formula & space group & functional & remark & result \\
\hline
gold(II) fluoride & Cmce & r²SCAN+rVV10 & - & net magnetization 0.00 μB per atom \\
Ag4InGa2 intermetallic & Cmmm & DFT-r2SCAN & - & abs(C_Q) for Ga 31.0 MHz; Ga NQR frequency ν_NQR (highest line) 16.0 MHz \\
potassium orthogermanate & P21/c & DFT-r2SCAN & - & K 3p PDOS per atom integrated over occupied states 6.0; band center ε_3p − E_VBM of occupied K states -12.32 eV; Ge 4s PDOS per atom integrated over occupied states 0.5; band center ε_4s − E_VBM of occupied Ge states -5.51 eV; Ge 4p PDOS per atom integrated over occupied states 1.0; band center ε_4p − E_VBM of occupied Ge states -2.66 eV \\
TmNi2Ge2 (thulium nickel germanide) & I4/mmm & DFT-r2SCAN & metallic, and in good metals electrons carry most of the heat & K/G 2.58; longitudinal sound velocity v_L 4.70 km s⁻¹; transverse wave speed c_T 2.37 km s⁻¹; mean sound velocity v_m 2.66 km s⁻¹; characteristic Debye temperature Θ 318 K; lower limit of lattice thermal conductivity 0.84 W/mK \\
K3SiH7 & C2/m & DFT-r2SCAN & - & K 3p PDOS per atom integrated over occupied states 6.0; band center ε_3p − E_VBM of occupied K states -13.90 eV; Si 3p PDOS per atom integrated over occupied states 2.7; band center ε_3p − E_VBM of occupied Si states -4.09 eV; H 1s PDOS per atom integrated over occupied states 1.3; band center ε_1s − E_VBM of occupied H states -2.39 eV \\
YAgAu2Al2 intermetallic & P-3m1 & DFT-r2SCAN & - & density of states at the Fermi level 0.40 per eV per atom \\
C12H15Cl3 & P-1 & r²SCAN with spin–orbit coupling & - & spin splitting of the valence band 0.00 meV; VB spin-splitting coefficient α 0.00 eV Å; spin-orbit-induced spin splitting in the conduction band 0.00 meV; k-linear conduction-band spin-splitting coefficient 0.00 eV Å \\
Y3SiSe2 & Immm & DFT-r2SCAN & - & density of states at the Fermi level 0.28 per eV per atom \\
Sc2PtGa8 intermetallic & P4/mmm & DFT-r2SCAN & - & V_zz at the Sc nucleus -0.28 ×10²¹ V/m²; η_Q(Sc) 0.00; abs(C_Q) for Sc 1.48 MHz; Sc NQR frequency ν_NQR (highest line) 0.318 MHz \\
Li3Cr4O8 & R-3m & r²SCAN+U & - & density of states effective mass for electrons 12 m0; electron effective density of states (Nc) at 300 K 1.1e+21 per cm³; E(next same-spin CB) − E(lowest CB) 1.79 eV; effective hole mass 3.9 m0; valence-band density-of-states effective mass 5.0 m0; 300 K effective density of valence-band states N_V 2.8e+20 per cm³ \\
Ti6Sn2C (titanium tin carbide) & P-3m1 & DFT-r2SCAN & - & V_zz at the C nucleus -0.18 ×10²¹ V/m²; η_Q(C) 0.00 \\
Sr3PuO6 (strontium plutonium oxide) & R-3 & DFT-r2SCAN & - & shortest Pu–O bond length 2.07 angstrom; shortest Sr–O bond length 2.46 angstrom \\
Rb2AgLuF6 & I4/m & DFT-HSE06 & - & calculated band gap 4.93 eV \\
La2AuAl3 & Fmmm & DFT-r2SCAN & - & mean imaginary dielectric constant ε₂ due to interband transitions at wavelengths of 800 to 2500 nm 29 \\
gallium bismide & P4/nmm & r²SCAN+rVV10 & - & elastic shear modulus 10.1 GPa; tensile modulus 27.4 GPa; lateral contraction ratio ν 0.36; ρ_calc 8.37 g cm⁻³; modulus of hydrostatic compression 27.6 GPa; universal anisotropic index 1.5 \\
Ba2OSe & Cmc21 & r²SCAN+rVV10 & - & shortest Ba–O bond length 2.48 angstrom; shortest Ba–Se bond length 3.12 angstrom \\
KAuF6 & R-3m & DFT-r2SCAN & - & m_n* parallel to the (001) plane 6.1 m0; electron effective mass along [001] 2.1 m0 \\
Ta2Pd3S8 (tantalum palladium sulfide) & Pbam & DFT-r2SCAN & - & m*_h,a 1.1 m0; hole effective mass along the c axis 1.2 m0; m*_h,b 1.8 m0 \\
Ca3Cu4Sn4 intermetallic & Immm & DFT-r2SCAN & - & ⟨V_Bader⟩(Ca) 14.2 Å³; ⟨V_Bader⟩(Cu) 18.0 Å³; ⟨V_Bader⟩(Sn) 30.3 Å³ \\
K2TlIrBr6 (potassium thallium iridium bromide) & R-3 & r²SCAN+rVV10 shifted to the HSE06 gap & - & long-wavelength refractive index 2.05; ion-clamped dielectric constant 4.22; real refractive index (589 nm) 2.17; zero-frequency electronic birefringence Δn(0) 0.048; birefringence value (Δn) at λ = 589 nm 0.060; Abbe value 9.3 \\
NiRuRh intermetallic & Imm2 & DFT-r2SCAN & - & ⟨V_Bader⟩(Ni) 10.3 Å³; ⟨V_Bader⟩(Ru) 13.6 Å³; ⟨V_Bader⟩(Rh) 13.9 Å³ \\
K4AtBr3 & Cmmm & r²SCAN+rVV10 & - & hole effective mass along the c axis 0.59 m0 \\
magnesium metavanadate & Amm2 & DFT-r2SCAN & - & V 3d PDOS per atom integrated over occupied states 2.9; band center ε_3d − E_VBM of occupied V states -3.26 eV; O 2p PDOS per atom integrated over occupied states 4.8; band center ε_2p − E_VBM of occupied O states -2.19 eV \\
C7H7ClN4 & P21/c & r²SCAN+rVV10 & - & conduction-band effective mass 7.60 m0 \\
Ga2IrCoFe2Ti2 & P-4m2 & DFT-r2SCAN & - & stiffness matrix element C11 374 GPa; stiffness matrix element C12 89.1 GPa; stiffness matrix element C13 125 GPa; stiffness matrix element C33 349 GPa; stiffness matrix element C44 142 GPa; stiffness matrix element C66 111 GPa \\
Y4Zr3O12 (yttrium zirconium oxide) & P-1 & r²SCAN shifted to the HSE06 gap & - & index of refraction at 51° to the b-axis for a wavelength of 589 nm 2.00; 589 nm refractive index along an indicatrix axis inclined at 37° to a 2.03; index of refraction at 39° to the b-axis for a wavelength of 589 nm 2.04 \\
NiPdCuAl & F-43m & DFT-r2SCAN & - & shortest Ni–Al bond length 2.53 angstrom; shortest Ni–Cu bond length 2.53 angstrom; shortest Pd–Cu bond length 2.53 angstrom \\
Sr6N3BrF2 & P-3m1 & DFT-r2SCAN & - & N 2p PDOS per atom integrated over occupied states 4.9; band center ε_2p − E_VBM of occupied N states -0.34 eV; Br 4p PDOS per atom integrated over occupied states 5.7; band center ε_4p − E_VBM of occupied Br states -4.11 eV; F 2p PDOS per atom integrated over occupied states 5.8; band center ε_2p − E_VBM of occupied F states -6.01 eV \\
Cu2Cs2GeBr6 & C2/m & r²SCAN with spin–orbit coupling & - & spin splitting of the valence band 0.00 meV; VB spin-splitting coefficient α 0.00 eV Å; spin-orbit-induced spin splitting in the conduction band 0.00 meV; k-linear conduction-band spin-splitting coefficient 0.00 eV Å \\
Cu2ZnMnS4 (copper zinc manganese sulfide) & I-42m & DFT-r2SCAN & - & V_zz at the Cu nucleus 0.07 ×10²¹ V/m²; η_Q(Cu) 0.00; abs(C_Q) for Cu 0.377 MHz; Cu NQR frequency ν_NQR (highest line) 0.189 MHz; V_zz at the Zn nucleus 0.05 ×10²¹ V/m²; η_Q(Zn) 0.00 \\
RbLiB2Cl8 & R-3 & DFT-r2SCAN & - & density of states effective mass for electrons 7.0 m0; electron effective density of states (Nc) at 300 K 4.7e+20 per cm³; E_CB2 − E_CB1 0.00 eV; effective hole mass 6.9 m0; valence-band density-of-states effective mass 17 m0; 300 K effective density of valence-band states N_V 1.8e+21 per cm³ \\
PbMgSn2Cl8 (lead magnesium tin chloride) & P2/m & r²SCAN+rVV10 & - & E_form -1.46 eV per atom \\